When the surface reaction Mo(C6H6)(CO)3* → Mo(cyclo[CCHCHCHCHCH])(CO)3* + H* on Mo(110) with a preadsorbed C6H6 coverage of 1.7 per nm² (1.75 nm² cell) is calculated with RPBE//rev-vdW-DF2 (remark: the barrier may be too high, as the path starts above the reactants' lowest state), the ETS − EIS, with the adsorbed reactant as initial state is 2.49 eV and the saddle-point energy with respect to the gaseous reactant is 0.15 eV.